Compound	Symmetry	System	Method	Remark	Result
ζ′-SnAu5	-	-	rSCAN	-	average DOS within approximately ±0.2 eV of the Fermi level 0.265 states/eV per atom
trigonal AlCuAg	P3m1, No. 156	-	LDA (VWN)	-	average DOS within approximately ±0.2 eV of the Fermi level 0.308 states/eV per atom; average Fermi velocity 9.331 10⁵ m/s
monoclinic MoSnS4	P2/m, No. 10	-	r2SCAN+rVV10	-	average DOS within approximately ±0.2 eV of the Fermi level 0.383 states/eV per atom
rhombohedral Sn2Cu3Pd3	R3m, No. 160	-	PW91	-	average DOS within approximately ±0.2 eV of the Fermi level 0.342 states/eV per atom
trigonal SnTaHfS6	P3m1, No. 156	at 3 gigapascals	PBE+D3(BJ)	-	average DOS within approximately ±0.2 eV of the Fermi level 0.248 states/eV per atom
GdBi	Fm-3m	-0.8% biaxial strain in the (111) plane	DFT (PBEsol)	doubtful: the average over energy may be far from the value at the Fermi level itself, and can even change the other way	average DOS within approximately ±0.2 eV of the Fermi level 0.182 states/eV per atom; average Fermi velocity 4.439 10⁵ m/s; DOS spin polarization near E_F -5.53 %
GaAl	Cmmm	-	DFT (PBEsol)	-	average DOS within approximately ±0.2 eV of the Fermi level 0.387 states/eV per atom
tetragonal CoPdB2	I-4m2, No. 119	-	DFT (PBE)	-	average DOS within approximately ±0.2 eV of the Fermi level 0.300 states/eV per atom
tetragonal Ga4Cu4NiPt	P4mm, No. 99	-	DFT (PBE)	doubtful: the k-mesh, or the interpolation on it, may be too coarse	average DOS within approximately ±0.2 eV of the Fermi level 0.434 states/eV per atom
TaMoS2Se2	Pm	-	PBE+D3(BJ)	-	average DOS within approximately ±0.2 eV of the Fermi level 0.535 states/eV per atom
D022 Pd3V	I4/mmm, No. 139	-	LAK	-	average DOS within approximately ±0.2 eV of the Fermi level 0.629 states/eV per atom; average Fermi velocity 3.780 10⁵ m/s; DOS spin polarization near E_F 36.41 %; largest on-site spin moment 1.050 μB
tetragonal Hf3SrO6	P4/mmm, No. 123	fixed SrTi3O6 cell	DFT (PBEsol)	-	average DOS within approximately ±0.2 eV of the Fermi level 0.498 states/eV per atom